Relaxed structures from a DFT study of these cases:
- an O vacancy with added H near the interface of amorphous Al2O3 on amorphous InGaZnO4
- an O vacancy near the interface of amorphous Al2O3 on amorphous InGaZnO4

They can include metastable forms and reference structures, such as a clean host or a free molecule. Learned potentials proposed many of the starting structures, and made any amorphous part.

A periodic cell (Al52Ga20In20O157Zn20, charge +2), relaxed in r2SCAN:
269
Lattice="11 0 0 0 11 0 0 0 25.6374" pbc="T T T"
O 7.603 9.469 0.227
O 0.319 9.91 0.245
Ga 8.34 3.752 0.309
In 2.618 3.938 0.487
Zn 7 0.249 0.696
Zn 3.599 0.524 0.681
O 5.737 7.171 0.676
In 9.444 9.087 1.048
Ga 5.73 5.284 1.082
O 9.002 5.331 1.095
In 3.611 7.492 1.091
O 5.893 3.222 1.183
In 10.982 6.138 1.174
O 1.426 7.71 1.16
O 3.876 5.362 1.352
O 3.13 2.192 1.642
O 9.129 2.661 1.603
Zn 0.031 2.897 1.631
O 3.373 9.804 1.61
O 0.455 0.972 1.742
Zn 1.495 9.637 1.847
O 0.965 4.474 2.194
O 5.85 0.283 2.368
O 8.801 10.62 2.44
Ga 5.811 2.119 2.585
O 9.655 7.555 2.55
O 6.413 5.548 2.886
Zn 8.465 5.832 2.935
Ga 10.375 0.319 3.058
O 4.301 7.683 3.116
Ga 2.851 2.016 3.427
Zn 8.851 2.894 3.484
O 0.405 9.742 3.495
In 4.292 9.875 3.498
O 7.171 2.098 3.845
O 1.028 6.711 3.762
O 4.597 2.69 3.902
Zn 4.971 4.7 3.95
Ga 1.359 4.866 3.98
Ga 10.733 8.009 3.988
In 7.362 10.916 4.108
O 2.947 0.37 4.186
O 9.353 4.559 4.253
Zn 2.847 7.137 4.261
In 6.027 7.31 4.316
O 1.667 3.003 4.379
O 10.124 1.484 4.467
O 6.025 9.375 4.494
O 3.214 5.209 4.618
O 7.934 6.921 5.005
Zn 1.613 10.218 5.011
O 2.949 8.838 5.145
O 8.758 10.059 5.444
Ga 5.685 2.425 5.505
Zn 0.122 2.954 5.63
O 6.135 4.233 5.554
O 10.678 8.175 5.808
O 6.508 0.874 5.928
O 0.849 4.874 5.909
In 8.237 5.001 5.919
O 5.106 6.815 6.202
In 9.756 0.558 6.416
In 2.791 4.051 6.411
In 8.651 8.258 6.589
O 4.128 2.361 6.661
Zn 0.271 6.506 6.68
O 0.807 10.758 6.708
In 3.842 8.254 6.94
O 9.712 2.636 7.014
Zn 2.71 0.887 7.111
O 1.5 2.518 7.189
O 9.399 6.292 7.322
Zn 5.643 5.34 7.385
O 4.112 10.352 7.373
O 1.722 7.612 7.583
In 6.256 10.802 7.647
Ga 0.735 9.208 7.749
O 7.403 4.472 7.793
O 7.022 8.828 7.818
O 8.347 0.447 8.036
O 3.975 4.537 8.169
In 8.028 2.565 8.431
O 10.035 9.004 8.525
Ga 4.318 2.628 8.622
O 6.026 1.867 8.684
In 0.206 3.036 8.746
Zn 8.61 5.547 8.946
O 4.175 8.223 9.041
O 3.245 1.075 9.137
O 1.843 9.682 9.269
Ga 3.793 10.107 9.298
O 5.911 5.986 9.525
O 10.854 1.151 9.558
O 9.397 3.835 9.588
Zn 2.121 7.602 9.568
In 6.278 8.106 9.629
In 9.288 10.873 9.789
O 5.637 10.328 9.904
Zn 1.535 0.444 10.026
O 1.567 3.886 10.062
Ga 4.344 5.182 10.148
Ga 9.899 7.895 10.106
O 8.247 7.045 10.176
O 0.364 6.877 10.345
O 4.326 3.321 10.431
Zn 6.12 1.282 10.557
O 8.086 1.487 10.559
O 3.013 6.386 10.772
O 9.77 9.426 11.162
Ga 2.689 2.937 11.274
Zn 6.978 5.8 11.388
In 9.095 2.974 11.56
In 1.07 5.317 11.604
O 3.396 9.313 11.552
O 1.979 1.299 11.678
O 5.963 8.226 11.93
O 5.119 5.68 12.019
Ga 4.225 7.357 11.951
Zn 5.068 10.236 12.082
O 5.234 1.177 12.204
O 10.861 3.515 12.322
O 8.001 4.538 12.344
O 2.63 4.145 12.653
Ga 9.956 9.412 13.011
Ga 2.305 9.137 13.062
Ga 0.974 1.069 13.167
O 10.252 0.249 13.335
O 0.551 8.444 13.401
Zn 4.297 4.599 13.475
O 3.325 7.632 13.516
O 0.38 5.687 13.599
Ga 6.025 1.807 13.71
O 7.882 2.08 13.73
Ga 6.752 8.484 13.727
O 8.542 8.52 13.661
O 5.963 10.149 13.908
O 1.926 10.703 13.936
O 5.896 3.644 14.03
Al 7.724 4.037 14.034
Al 0.077 3.984 14.07
O 0.874 2.383 14.374
Al 0.555 7.09 14.638
O 9.44 3.701 14.843
In 9.389 1.283 15.008
O 7.5 5.61 14.96
O 5.779 7.669 15.197
O 5.157 1.282 15.305
O 4.188 5.724 15.286
Al 3.75 7.559 15.32
O 3.539 9.457 15.293
Al 5.026 10.494 15.344
O 2.022 6.849 15.586
Al 2.071 10.419 15.721
O 3.116 3.436 15.78
Al 5.889 5.693 15.836
O 10.252 7.34 15.774
O 0.711 4.295 15.952
Al 2.497 5.117 16.021
Al 8.679 6.521 16.042
Al 1.485 2.534 16.1
O 2.347 1.017 16.319
Al 4.638 2.712 16.346
O 0.511 9.728 16.328
O 8.19 8.215 16.441
O 8.771 10.8 16.403
O 10.693 1.943 16.598
Al 9.718 9.15 16.57
Al 9.955 3.632 16.67
O 5.836 4.037 16.702
Al 6.528 8.247 16.936
O 5.564 9.777 16.855
O 8.117 2.554 17.077
O 8.9 5.061 17.116
O 6.609 6.418 17.338
O 3.953 7.657 17.293
Al 7.363 4.079 17.589
Al 8.075 0.896 17.717
O 2.784 10.161 17.705
O 2.512 5.253 17.794
O 4.393 1.924 17.898
Al 4.234 9.274 17.92
O 1.634 2.631 18.073
Al 1.057 9.62 18.067
Al 2.716 1.091 18.176
Al 2.746 6.885 18.358
O 10.355 3.535 18.499
O 1.373 7.971 18.542
O 10.164 9.13 18.462
O 6.617 0.449 18.612
Al 10.945 1.812 18.652
Al 1.227 4.325 18.686
O 6.753 8.475 18.727
O 0.932 0.221 18.831
O 9.397 0.857 18.883
O 0.151 5.742 18.878
Al 7.209 6.74 19.075
Al 9.479 5.032 19.227
O 7.524 4.659 19.262
O 8.963 6.814 19.255
Al 10.719 7.418 19.256
Al 5.244 1.477 19.428
O 4.593 9.32 19.673
Al 9.534 10.32 19.707
Al 6.451 9.927 19.808
O 3.435 0.888 19.87
O 3.488 6.733 19.95
O 5.995 6.341 20.317
O 0.528 1.927 20.448
O 6.056 2.774 20.442
O 1.935 4.26 20.363
O 8.059 10.108 20.539
Al 1.037 0.205 20.734
Al 6.198 4.589 20.781
Al 4.904 7.733 20.765
O 5.653 0.327 20.851
O 9.804 4.72 20.948
O 2.135 9.769 20.852
O 0.142 7.484 20.978
Al 3.828 10.482 20.953
Al 3.001 5.485 21.095
O 10.534 10.325 21.091
Al 1.357 3.007 21.498
O 6.251 8.738 21.483
O 4.428 4.561 21.638
Al 6.656 1.637 21.825
Al 0.09 5.793 21.824
Al 1.711 8.179 21.779
O 3.655 8.21 22.02
O 1.851 6.29 22.166
Al 7.633 9.581 22.171
O 8.321 2.325 22.26
O 7.232 4.841 22.294
Al 8.916 4.182 22.399
O 1.048 0.474 22.544
O 2.744 2.454 22.51
O 0.476 3.982 22.641
O 3.931 10.937 22.756
Al 4.2 3.36 22.923
Al 10.662 10.232 22.893
O 7.025 0.08 23.013
O 9.116 9.071 23.017
O 5.665 2.386 23.127
O 9.826 5.939 23.101
Al 2.524 0.849 23.315
O 0.821 8.852 23.284
O 5.065 6.418 23.613
Al 6.623 5.745 23.707
Al 4.182 7.888 23.651
Al 9.317 7.454 23.786
Al 5.398 10.814 23.764
Al 8.759 1.719 23.886
O 10.052 0.527 24.198
O 9.361 3.539 24.214
O 7.615 7.156 24.203
Al 0.146 3.941 24.338
O 5.391 9.107 24.267
O 4.113 3.471 24.69
O 2.868 8.025 24.786
O 2.199 0.522 24.973
Al 5.765 2.636 25.026
Al 1.089 8.384 25.025
O 6.738 4.595 25.099
O 5.247 0.803 25.245
O 7.551 1.944 25.189
O 1.04 5.153 25.227
O 10.312 7.656 25.246
Al 6.59 8.206 25.216
O 0.644 2.579 25.345
Al 0.494 0.743 25.505

A periodic cell (Al52Ga20HIn20O157Zn20, charge +3), relaxed in r2SCAN:
270
Lattice="11 0 0 0 11 0 0 0 25.6374" pbc="T T T"
O 7.606 9.481 0.224
Ga 8.335 3.758 0.311
O 0.314 9.919 0.251
In 2.618 3.945 0.497
O 5.722 7.174 0.65
Zn 7.013 0.262 0.709
Zn 3.599 0.525 0.683
Ga 5.729 5.292 1.081
O 9.002 5.338 1.09
In 3.606 7.499 1.097
In 9.441 9.093 1.051
O 5.9 3.233 1.18
In 10.982 6.146 1.177
O 1.425 7.718 1.164
O 3.876 5.367 1.364
O 3.139 2.194 1.644
O 9.127 2.665 1.6
Zn 0.027 2.905 1.637
O 3.365 9.813 1.619
O 0.458 0.982 1.748
Zn 1.488 9.645 1.855
O 0.965 4.48 2.194
O 5.841 0.289 2.369
O 8.786 10.638 2.428
Ga 5.788 2.126 2.576
O 9.649 7.564 2.55
O 6.412 5.565 2.88
Zn 8.461 5.842 2.929
Ga 10.362 0.331 3.051
O 4.3 7.693 3.117
Ga 2.843 2.02 3.427
Zn 8.834 2.904 3.477
O 0.389 9.752 3.495
In 4.281 9.884 3.507
O 7.152 2.113 3.837
O 1.014 6.717 3.765
O 4.586 2.705 3.899
Zn 4.956 4.716 3.929
Ga 1.349 4.874 3.981
Ga 10.722 8.019 3.992
In 7.35 10.927 4.1
O 2.944 0.384 4.211
O 9.352 4.564 4.247
Zn 2.836 7.145 4.25
In 6.026 7.324 4.313
O 1.661 3.011 4.378
O 10.109 1.494 4.46
O 6.012 9.392 4.512
O 3.205 5.22 4.617
O 7.934 6.933 4.993
Zn 1.597 10.225 5.007
O 2.932 8.842 5.143
O 8.749 10.056 5.425
Ga 5.696 2.441 5.484
O 6.13 4.253 5.538
Zn 0.11 2.957 5.617
O 10.68 8.187 5.816
O 6.538 0.904 5.933
O 0.84 4.873 5.911
In 8.229 5.014 5.906
O 5.11 6.825 6.199
In 9.746 0.554 6.396
In 2.786 4.047 6.396
In 8.644 8.263 6.579
O 4.139 2.371 6.651
Zn 0.265 6.506 6.674
O 0.796 10.763 6.708
In 3.831 8.25 6.928
O 9.719 2.625 7.015
Zn 2.723 0.89 7.074
O 1.504 2.509 7.176
O 9.389 6.301 7.314
Zn 5.633 5.327 7.35
O 4.121 10.353 7.353
O 1.717 7.608 7.585
In 6.261 10.804 7.627
Ga 0.729 9.203 7.732
O 7.394 4.468 7.781
O 7.022 8.836 7.813
O 8.354 0.442 8.032
O 3.972 4.538 8.166
In 8.022 2.559 8.409
O 10.037 9.01 8.531
Ga 4.32 2.624 8.608
O 6.023 1.856 8.681
In 0.205 3.024 8.723
Zn 8.598 5.55 8.928
O 4.166 8.223 9.034
O 3.243 1.077 9.121
O 1.846 9.688 9.256
Ga 3.792 10.115 9.263
O 5.904 5.984 9.531
O 10.841 1.183 9.637
O 9.4 3.844 9.562
Zn 2.117 7.61 9.567
In 6.27 8.104 9.611
In 9.291 10.869 9.785
O 5.619 10.321 9.915
Zn 1.535 0.452 10.002
O 1.567 3.862 10.057
Ga 4.325 5.179 10.113
Ga 9.89 7.886 10.092
O 8.236 7.043 10.164
O 4.331 3.319 10.426
O 0.362 6.882 10.357
O 8.078 1.483 10.549
Zn 6.115 1.279 10.554
O 3.001 6.372 10.768
O 9.74 9.408 11.165
Ga 2.699 2.92 11.262
Zn 6.958 5.768 11.347
In 9.106 2.979 11.509
In 1.066 5.294 11.576
O 3.385 9.275 11.566
O 2.022 1.268 11.677
Ga 4.207 7.349 11.948
O 5.949 8.236 11.939
O 5.111 5.683 12.026
Zn 5.069 10.22 12.059
O 5.228 1.157 12.209
O 10.856 3.49 12.329
O 7.997 4.53 12.317
O 2.608 4.108 12.663
Ga 9.942 9.389 13.001
Ga 0.999 1.038 13.142
Ga 2.288 9.109 13.057
O 10.268 0.223 13.315
Zn 4.284 4.585 13.448
O 0.534 8.425 13.434
O 3.318 7.618 13.533
O 0.385 5.665 13.577
Ga 6.013 1.806 13.705
O 7.868 2.094 13.701
Ga 6.744 8.463 13.694
O 8.54 8.524 13.715
O 5.998 10.146 13.935
O 1.923 10.671 13.949
O 5.883 3.642 14.04
Al 7.711 4.028 13.999
Al 0.084 3.974 14.066
O 0.801 2.32 14.387
Al 0.579 7.04 14.619
O 9.433 3.696 14.848
In 9.476 1.405 14.889
O 7.503 5.593 14.939
O 5.816 7.647 15.211
O 5.16 1.282 15.317
O 4.181 5.719 15.279
Al 3.746 7.544 15.328
O 3.555 9.44 15.318
Al 5.019 10.494 15.338
O 2.021 6.838 15.604
Al 2.082 10.393 15.727
O 3.106 3.412 15.769
Al 5.885 5.697 15.797
O 10.281 7.204 15.808
O 0.714 4.272 15.933
H 7.827 10.497 15.873
Al 2.499 5.096 16.022
Al 1.469 2.52 16.104
Al 8.622 6.492 16.061
O 8.514 0.024 16.3
O 2.312 0.992 16.329
Al 4.639 2.724 16.352
O 8.272 8.287 16.443
O 0.548 9.648 16.369
O 10.649 1.925 16.609
Al 9.966 8.799 16.649
Al 9.914 3.621 16.702
O 5.809 4.078 16.718
O 5.616 9.774 16.833
Al 6.579 8.243 16.932
O 8.926 5.083 17.135
O 8.104 2.668 17.15
O 6.74 6.409 17.294
O 3.995 7.638 17.3
Al 7.336 4.194 17.605
O 2.828 10.155 17.72
Al 7.997 1.046 17.792
O 2.526 5.235 17.795
O 4.379 1.938 17.904
Al 4.284 9.263 17.917
O 1.624 2.624 18.063
Al 1.14 9.609 18.136
Al 2.718 1.093 18.181
Al 2.788 6.86 18.371
O 10.357 3.528 18.514
O 10.213 9.082 18.481
O 6.577 0.473 18.625
O 1.408 7.94 18.556
Al 10.945 1.806 18.652
Al 1.241 4.313 18.7
O 6.768 8.471 18.717
O 0.941 0.222 18.825
O 9.398 0.812 18.815
O 0.17 5.728 18.894
Al 7.245 6.749 19.118
O 7.531 4.709 19.288
Al 9.496 5.029 19.252
O 8.998 6.827 19.278
Al 10.764 7.389 19.314
Al 5.212 1.492 19.456
O 4.606 9.315 19.672
Al 9.532 10.299 19.692
Al 6.441 9.925 19.83
O 3.424 0.888 19.879
O 3.503 6.722 19.97
O 5.997 6.353 20.32
O 0.519 1.927 20.442
O 6.065 2.782 20.44
O 1.947 4.248 20.371
O 8.058 10.121 20.529
Al 1.037 0.209 20.737
Al 6.193 4.598 20.802
Al 4.907 7.731 20.789
O 2.123 9.76 20.822
O 5.642 0.331 20.862
O 9.817 4.719 20.968
O 0.161 7.475 21.019
Al 3.821 10.47 20.965
Al 3.009 5.473 21.113
O 10.531 10.329 21.077
Al 1.354 2.999 21.507
O 6.266 8.745 21.47
O 4.437 4.551 21.641
Al 6.658 1.642 21.834
Al 1.723 8.182 21.802
Al 0.111 5.779 21.868
O 3.658 8.254 22.022
O 1.877 6.29 22.187
Al 7.641 9.591 22.175
O 8.32 2.332 22.26
O 7.234 4.852 22.3
Al 8.912 4.188 22.414
O 1.054 0.476 22.533
O 2.745 2.452 22.512
O 0.496 3.991 22.653
O 3.925 10.939 22.761
Al 4.199 3.358 22.933
Al 10.663 10.238 22.892
O 7.029 0.086 23.01
O 9.124 9.073 23.008
O 5.662 2.385 23.13
O 9.828 5.939 23.119
Al 2.523 0.852 23.322
O 0.831 8.869 23.289
O 5.066 6.438 23.556
Al 6.619 5.76 23.709
Al 4.183 7.905 23.656
Al 9.316 7.458 23.793
Al 5.398 10.828 23.768
Al 8.763 1.725 23.887
O 10.057 0.533 24.189
O 9.364 3.541 24.212
O 7.612 7.171 24.2
Al 0.148 3.944 24.35
O 5.396 9.12 24.26
O 4.114 3.479 24.695
O 2.868 8.031 24.788
O 2.195 0.522 24.976
Al 5.765 2.642 25.03
Al 1.089 8.396 25.034
O 6.734 4.607 25.094
O 5.248 0.812 25.25
O 7.552 1.952 25.187
O 1.041 5.16 25.231
O 10.315 7.667 25.246
Al 6.591 8.222 25.217
O 0.644 2.582 25.351
Al 0.494 0.749 25.514

A periodic cell (Al52Ga20HIn20O157Zn20, charge +3), relaxed in r2SCAN:
270
Lattice="11 0 0 0 11 0 0 0 25.6374" pbc="T T T"
O 7.608 9.489 0.243
Ga 8.342 3.776 0.316
O 0.325 9.935 0.26
In 2.625 3.964 0.496
Zn 7.019 0.277 0.702
Zn 3.607 0.544 0.701
O 5.733 7.182 0.662
Ga 5.739 5.303 1.084
O 9.01 5.352 1.102
In 3.618 7.51 1.1
In 9.45 9.108 1.057
O 5.912 3.253 1.183
In 10.989 6.162 1.188
O 1.436 7.732 1.176
O 3.885 5.379 1.378
O 3.151 2.219 1.649
O 9.14 2.68 1.601
Zn 0.038 2.927 1.639
O 3.38 9.825 1.625
O 0.477 1.004 1.758
Zn 1.503 9.658 1.857
O 0.975 4.499 2.204
O 5.857 0.303 2.374
O 8.806 10.655 2.431
Ga 5.806 2.141 2.574
O 9.661 7.582 2.565
O 6.429 5.576 2.886
Zn 8.481 5.853 2.942
Ga 10.38 0.348 3.054
O 4.322 7.704 3.116
Ga 2.861 2.042 3.43
Zn 8.85 2.92 3.476
O 0.405 9.77 3.501
In 4.307 9.897 3.505
O 7.169 2.13 3.834
O 1.025 6.735 3.778
O 4.604 2.727 3.894
Zn 4.967 4.734 3.931
Ga 1.361 4.89 3.988
Ga 10.737 8.04 4.004
In 7.372 10.937 4.092
O 2.975 0.405 4.208
Zn 2.85 7.161 4.235
O 9.379 4.571 4.256
In 6.056 7.331 4.301
O 1.681 3.027 4.39
O 10.127 1.51 4.464
O 6.038 9.396 4.511
O 3.219 5.24 4.626
O 7.963 6.934 4.999
Zn 1.628 10.25 4.992
O 2.955 8.861 5.126
O 8.771 10.058 5.421
Ga 5.715 2.45 5.471
O 6.153 4.261 5.54
Zn 0.124 2.975 5.626
O 10.702 8.201 5.834
O 6.544 0.904 5.908
O 0.852 4.884 5.914
In 8.259 5.015 5.917
O 5.153 6.837 6.194
In 9.774 0.56 6.387
In 2.796 4.062 6.399
O 4.148 2.381 6.632
In 8.664 8.264 6.58
Zn 0.281 6.511 6.685
O 0.824 10.776 6.695
In 3.861 8.258 6.902
O 9.734 2.636 7.024
Zn 2.724 0.904 7.069
O 1.516 2.529 7.19
Zn 5.659 5.323 7.328
O 9.409 6.3 7.333
O 4.149 10.364 7.328
O 1.756 7.614 7.553
In 6.285 10.803 7.599
Ga 0.75 9.201 7.698
O 7.419 4.461 7.787
O 7.063 8.847 7.833
O 8.369 0.439 7.999
O 4.007 4.548 8.163
In 8.035 2.548 8.411
O 10.07 9.003 8.531
O 6.04 1.836 8.649
Ga 4.348 2.625 8.573
In 0.2 2.989 8.745
Zn 8.621 5.527 8.948
O 4.205 8.229 9.006
O 3.266 1.086 9.11
O 1.886 9.689 9.221
Ga 3.821 10.129 9.226
O 5.973 5.983 9.545
Zn 2.186 7.646 9.529
O 10.86 1.111 9.572
O 9.4 3.806 9.619
In 6.298 8.101 9.613
In 9.289 10.832 9.746
O 5.624 10.316 9.921
Zn 1.556 0.427 10.014
O 1.575 3.778 10.093
Ga 4.414 5.159 10.123
Ga 9.945 7.87 10.088
O 8.292 7.028 10.191
O 0.44 6.885 10.297
O 4.395 3.299 10.392
Zn 6.095 1.272 10.535
O 8.055 1.419 10.524
O 3.079 6.379 10.719
O 9.74 9.398 11.162
Ga 2.79 2.822 11.252
Zn 7.014 5.772 11.383
In 1.29 5.33 11.469
In 9.034 2.892 11.554
O 3.4 9.243 11.562
O 2.064 1.201 11.685
O 5.987 8.229 11.938
O 5.147 5.691 12.034
Ga 4.236 7.359 11.958
Zn 5.035 10.246 12.039
O 5.187 1.178 12.188
O 10.819 2.898 12.439
O 8.023 4.499 12.361
O 2.708 4.074 12.585
Ga 0.823 1.195 13.048
Ga 10.043 9.439 12.971
Ga 2.284 9.134 13.05
O 0.536 8.325 13.284
O 10.153 0.221 13.404
O 0.447 5.433 13.354
Zn 4.304 4.596 13.473
O 3.304 7.612 13.522
O 8.554 8.475 13.64
Ga 5.951 1.783 13.718
O 7.805 2.053 13.743
Ga 6.665 8.466 13.706
O 5.924 10.14 13.912
O 1.72 10.673 13.869
Al 0.085 3.816 14.024
Al 7.679 3.986 14.041
O 5.847 3.611 14.056
H 9.049 7.75 14.222
O 1.002 2.333 14.439
Al 0.494 6.863 14.389
O 9.438 3.635 14.838
In 9.311 1.328 15.038
O 7.411 5.52 14.982
O 9.916 6.88 15.051
O 5.87 7.674 15.218
O 5.105 1.269 15.326
O 4.14 5.762 15.307
Al 3.597 7.548 15.34
O 3.435 9.468 15.277
Al 4.956 10.485 15.347
O 1.874 6.779 15.496
Al 1.933 10.442 15.631
O 3.11 3.433 15.826
O 0.687 4.277 15.945
Al 5.838 5.72 15.864
Al 2.443 5.093 16.03
Al 1.5 2.506 16.144
Al 8.584 6.417 16.061
O 2.314 0.958 16.359
Al 4.629 2.719 16.387
O 0.417 9.722 16.387
O 8.408 8.223 16.469
O 8.639 10.896 16.482
O 10.665 1.932 16.617
Al 9.999 3.655 16.665
O 5.78 4.091 16.773
Al 9.64 9.46 16.815
O 5.551 9.742 16.827
Al 6.672 8.321 16.911
O 8.044 2.573 17.089
O 8.91 5.034 17.144
O 6.731 6.479 17.293
O 3.85 7.648 17.263
Al 7.342 4.096 17.61
Al 8.001 0.979 17.81
O 2.465 5.266 17.795
O 2.798 10.142 17.796
O 4.37 1.912 17.929
Al 4.245 9.238 17.927
O 1.63 2.626 18.086
Al 1.089 9.637 18.125
Al 2.707 1.057 18.208
Al 2.692 6.883 18.39
O 10.365 3.548 18.509
O 1.31 7.965 18.541
O 10.132 9.21 18.57
O 6.563 0.449 18.652
Al 10.941 1.829 18.678
Al 1.214 4.323 18.717
O 6.824 8.526 18.705
O 0.916 0.241 18.852
O 9.368 0.91 18.924
O 0.145 5.752 18.92
Al 7.224 6.778 19.089
O 7.519 4.679 19.277
Al 9.477 5.033 19.255
O 8.968 6.824 19.278
Al 10.698 7.428 19.315
Al 5.199 1.477 19.477
O 4.616 9.295 19.679
Al 6.442 9.935 19.847
Al 9.515 10.404 19.8
O 3.404 0.881 19.918
O 3.465 6.752 19.964
O 5.977 6.359 20.282
O 1.94 4.267 20.378
O 0.527 1.948 20.469
O 6.051 2.775 20.454
O 8.035 10.178 20.597
Al 1.05 0.231 20.767
Al 6.192 4.602 20.782
Al 4.901 7.737 20.79
O 2.111 9.762 20.848
O 5.623 0.323 20.89
O 9.802 4.723 20.973
O 0.128 7.498 21.023
Al 3.816 10.454 20.989
Al 2.998 5.496 21.112
O 10.536 10.373 21.148
Al 1.364 3.019 21.524
O 6.276 8.727 21.482
O 4.434 4.579 21.635
Al 6.651 1.641 21.848
Al 1.7 8.195 21.807
Al 0.093 5.796 21.858
O 3.661 8.267 22.028
O 1.861 6.314 22.182
Al 7.627 9.594 22.216
O 8.315 2.338 22.275
O 7.226 4.867 22.29
Al 8.901 4.194 22.416
O 2.757 2.479 22.529
O 1.07 0.5 22.569
O 0.499 4.015 22.658
O 3.921 10.943 22.787
Al 4.209 3.389 22.936
Al 10.671 10.263 22.938
O 7.015 0.095 23.041
O 9.121 9.094 23.045
O 5.665 2.406 23.14
O 9.825 5.951 23.125
Al 2.539 0.881 23.345
O 0.828 8.878 23.308
O 5.065 6.445 23.57
Al 6.622 5.773 23.706
Al 4.186 7.916 23.66
Al 9.321 7.471 23.804
Al 5.39 10.837 23.79
Al 8.768 1.743 23.901
O 10.062 0.555 24.22
O 9.367 3.557 24.218
O 7.614 7.182 24.206
O 5.399 9.126 24.276
Al 0.15 3.971 24.353
O 4.124 3.508 24.701
O 2.873 8.041 24.797
O 2.207 0.549 24.998
Al 5.771 2.662 25.032
Al 1.096 8.405 25.045
O 6.744 4.621 25.093
O 7.556 1.967 25.198
O 1.046 5.182 25.239
Al 6.598 8.23 25.229
O 5.25 0.832 25.264
O 10.319 7.677 25.261
O 0.653 2.609 25.356
Al 0.505 0.773 25.526
